compound  space group  case  functional  remark  result
BiZnSrH  P3m1  (11$\bar{2}$0) facet, 13.5 Å film  GGA-PBEsol  -  surface energy 0.61 J/m²
AgYOSe  R$\bar{3}$m  phosphorus substitutional on selenium (PSe), 1 in 8  HSE06 hybrid DFT  -  calculated gap between filled and empty levels 0.000 eV
CsNaC2  Pbcm  neutral C vacancy (5-fold site), 32-atom cell  HSE06 hybrid DFT  doubtful: a label or description may not fit the structure that was computed  calculated widest gap near the Fermi level 1.682 eV; calculated gap between filled and empty levels 1.682 eV; net spin moment of the cell 2 μB
La$_3$SbO$_3$  C2/m  -  HSE06 hybrid DFT  -  calculated band gap 1.35 eV
CoLaSrH$_6$  F$\bar{4}$3m  (1 1 0) facet, 7.7 Å film  GGA-PBEsol  -  work function 2.85 eV
Ti2S3  P-31c  neutral Ti vacancy (site 3 of 3), 40-atom cell, Ti-rich  PET-MAD-S 1.6 (machine-learned potential)  -  formation energy 3.73 eV
BaCaSc8Ga10  I4/mmm  -  r2SCAN meta-GGA  -  density of states within about 0.4 eV of the Fermi level 0.532 states/eV per atom; energy of mixing from CaSc4Ga5 and BaSc4Ga5 in the P4/mmm structure 11.93 meV/atom
GaIn$_6$P$_5$As$_2$  Cm  antimony substitutional on arsenic (SbAs) (site 1 of 2), 1 in 6  HSE06 hybrid DFT  doubtful: it includes the strain energy of another functional's geometry  substitution energy 0.65 eV
Pt$_3$Co  I4/mmm  -  BEEF-vdW  doubtful: it includes the strain energy of another functional's geometry  formation energy -0.03 eV per atom
ordered AlP$_{0.5}$As$_{0.5}$  -  (110)-oriented slab, about 8 Å thick, with Sb for the outermost As  SCAN+rVV10  -  ionization energy 5.58 eV
AlGd  -  (110)-oriented slab, about 8 Å thick, with In for the outermost Al  GGA-PBEsol  -  work function 3.77 eV
Rh$_2$ZrSc  P4/mmm  niobium substitutional on scandium (NbSc), 1 in 8  MACE-MPA-0 (machine-learned potential)  -  substitution energy 1.76 eV
TiV2Sn  P42/mmc  neutral Sn-on-Ti antisite, 32-atom cell, from the pure elements  r2SCAN+D3(BJ)+SOC  -  formation energy 1.10 eV
Au$_2$Ti  I4/mmm  tungsten substitutional on titanium (WTi), 1 in 9  r2SCAN meta-GGA  -  density of states within about 0.4 eV of the Fermi level 0.526 states/eV per atom; spin polarisation near the Fermi level 39.67 %; net spin moment of the cell 4.452 μB; largest spin moment on one atom 0.643 μB
CoPt2  I41/amd  (110) surface, 8.0 Å film  r2SCAN meta-GGA  -  magnetic moment 0.97 μB per atom
AlPtHf  P$\bar{6}$2m  (10$\bar{1}$0) facet, 18.4 Å film  r2SCAN meta-GGA  -  density of states within about 0.2 eV of the Fermi level 0.430 states/eV per atom
Ag$_5$IrSc$_6$  Cmmm  (0 1 0) facet, 21.4 Å film  optB86b-vdW  -  calculated band gap 0.00 eV
Nb2W2Mo  Fmm2  (110) surface, 5.2 Å film  HISS  -  density of states within about 0.2 eV of the Fermi level 0.695 states/eV per atom
Bi$_3$Sr$_5$  P6$_3$/mcm  barium substitutional on strontium (BaSr) (3-fold site), 1 in 20  HSEsol  -  density of states within about 0.4 eV of the Fermi level 0.239 states/eV per atom
TaZrC$_2$  -  (010)-oriented slab, about 9 Å thick, with W for the outermost Ta  r2SCAN meta-GGA  -  density of states within about 0.2 eV of the Fermi level 0.289 states/eV per atom
HfTaS2Se2  P-3m1  -  r2SCAN+D3(BJ)  -  density of states within about 0.4 eV of the Fermi level 0.322 states/eV per atom
Ga$_4$PtRu$_3$  R$\bar{3}$m  germanium substitutional on gallium (GeGa) (14-fold site), 1 in 16  r2SCAN+SOC  doubtful: it includes the strain energy of another functional's geometry  substitution energy 0.32 eV
CdSbSe$_2$I  C2/m  (1 0 0) facet, 13.5 Å film  HSE06 hybrid DFT  -  calculated band gap 1.17 eV
FeCr$_4$  C2/m  -  MEAM (force field)  -  lowest optical phonon at the zone centre (negative if imaginary) 135.3 cm⁻¹